Computed values

Task: estimate the rVV10 result for UO₂F₂ (uranyl difluoride) (R3̄m).
Answer: hole effective mass m_h* harmonically averaged over directions 4.792 m_0

Q: What does r2SCAN+D3(BJ) give for W2ReS3Se3 (Cm)?
A: The formation energy per atom is -0.6 eV atom⁻¹.

Task: estimate the r2SCAN result for a (100) film of Mn5Ge (about 7 Å thick, with Fe for the outermost Mn).
Answer: net spin moment 2.2 μ_B/atom

Task: estimate the LDA result for the Pt(Al)[0] defect (next to 6 Al, 6 Ni and 2 Pt) in PtNi₅Al₆ (Pmmm) (24 atoms per supercell, pure elements as reference) (remark: doubtful: it includes the strain energy of another functional's geometry).
Answer: defect formation enthalpy ΔH_f 0.7 eV

Task: estimate the HSE06 result for the (11-20) surface of Ni2SnSb (P-6m2) (5.9 Å film) (remark: doubtful: it includes the strain energy of another functional's geometry).
Answer: surface energy γ 1.2 J m⁻²

Q: What does r2SCAN+D3(BJ) give for the Vac(Ge)[0] defect in Sc₄GeSe₃ (I4/mmm) (32-atom host supercell)?
A: The DOS within ~0.4 eV of E_F is 0.501 states/eV per atom.

Task: estimate the N12 result for the Sn(In) defect in Cu₂InGaO₄ (Imm2) (1/4 substitution).
Answer: theoretical largest energy gap near the Fermi level 0.378 eV and theoretical HOMO-LUMO gap 0.000 eV

Task: estimate the HSE06 result for the (101) face of anatase (titania) (t_film = 7.0 Å).
Answer: theoretical minimum direct energy gap 4.927 eV
When bulk TiO2 (anatase, I41/amd) is measured, the smallest direct gap is 3.5 eV.

Task: estimate the PBEsol result for Mg8Pt4Pd2ZnIn (P2/m).
Answer: DOS within ~0.4 eV of E_F 0.314 states/eV per atom and mixing energy relative to Mg₄Pt₂PdIn and Mg₄Pt₂PdZn in the R3̄m structure 1.739 meV/atom

Q: What does PBEsol give for the Vac(Sn)[0] defect in Ba₂SnBiO₆ (Fm3̄m) (40 atoms per supercell, pure elements as reference)?
A: The defect formation enthalpy ΔH_f is 5.5 eV.

Task: estimate the LDA result for the (001) face of Mg₄Co (C2/c) (t_film = 15.6 Å).
Answer: DOS within ~0.2 eV of E_F 0.594 states/eV per atom, spin polarisation in the vicinity of the Fermi level -16.99 % and highest spin moment of any atom 0.904 μ_B

Task: estimate the HSE06+D3(BJ) result for NbW3S4Te4 (Pm).
Answer: DOS within ~0.4 eV of E_F 0.314 states/eV per atom

Task: estimate the optB88-vdW result for the (110) face of FeIr₂Rh (Pmm2) (t_film = 8.7 Å) (remark: not the ground state).
Answer: DOS within ~0.2 eV of E_F 1.318 states/eV per atom, spin polarisation in the vicinity of the Fermi level -8.19 % and highest spin moment of any atom 2.829 μ_B

Task: estimate the LDA result for the Sn(Mg) defect in MgTiGa₂ (P4/mmm) (1/8 substitution).
Answer: DOS within ~0.4 eV of E_F 0.480 states/eV per atom

Task: estimate the SevenNet-l3i5 (machine-learned potential) result for the Vac(Ru)[0] defect in RuRhAl₂ (Fm3̄m) (32 atoms per supercell, pure elements as reference).
Answer: defect formation enthalpy ΔH_f 1.4 eV

Q: What does PET-OMat-S (machine-learned potential) give for Hf₃Ta₃Zr₂V (R3)?
A: The atomic volume is 20 Å³/atom.